DFT results

Within ωB97M-V/SMD//B3LYP-D4, the fifth transition state in the aqueous cleavage of the Si-Ge bond of SiF3-Ge(SiH3)3 (a cluster model of SiGe) by F⁻ (3 further explicit waters, etchant at 1 mol/L, associative path; at this point: H transfer) is found to have an IAO charge on the central Si atom of 2.05 e and an intrinsic atomic orbital (IAO) charge of the departing germanium of -0.46 e.
the second intermediate in the aqueous cleavage of the Si-Si bond of SiH3-SiH3 (a cluster model of silicon) by OH⁻ (6 further explicit waters, etchant at 1 mol/L, associative path; at this point: with the bond broken and a new group on the center) was studied in ωB97M-V/SMD//B3LYP-D4, where its IAO charge on the central Si atom equals 1.01 e, its intrinsic atomic orbital (IAO) charge of the departing silicon equals -0.23 e and its Wiberg bond index of the newly formed Si–O bond equals 0.75.